Cd₂GeSiP₄ (I4̄, #82); r2SCAN meta-GGA; formation energy -0.22 eV atom⁻¹
MgZn₄O₅ (Immm, #71); DFT-LDA; formation energy -1.80 eV atom⁻¹